[transition-state theory on r2SCAN+rVV10] a-SiO2 (4.1 OH/nm²), MoOCl4 adsorbed on a full inhibitor layer of acetic acid (bound by AcOH + OH* → C2H3O2* + H2O; 3.4 per nm²), less one molecule per cell,, cell footprint 1.45 nm², gas pressure set to 10 Pa (remark: not checked against measurements; one patch of a glass that a learned potential made; the slab has a lower form; with estimated vibrations): common logarithm of the fraction of sites occupied by the intact molecule at equilibrium at 400 °C, disregarding reactions = -6.1